{"formula": "cubic ordered Ga₀.₈₇₅Al₀.₁₂₅As", "sg": "F4̄3m, cubic", "case": "Pd_Al, alloy with ordered site occupancies", "xc": "r2SCAN", "QTAIM charge of the Pd atom with the defect in the 0 charge state [e]": -0.11, "QTAIM charge of the Pd atom with the defect in the -1 charge state [e]": -0.12, "QTAIM charge of the Pd atom with the defect in the -2 charge state [e]": -0.20}
{"formula": "ceria (CeO₂)", "sg": "Fm3̄m, cubic", "case": "Pdᵢ", "xc": "r2SCAN", "remark": "this charge state isn't settled", "QTAIM charge of the Pd atom with the defect in the +6 charge state [e]": 1.35}
{"formula": "rhombohedral Bi₂Se₃", "case": "Pdᵢ", "xc": "r²SCAN+rVV10", "remark": "this charge state isn't settled", "QTAIM charge of the Pd atom with the defect in the +2 charge state [e]": 0.33}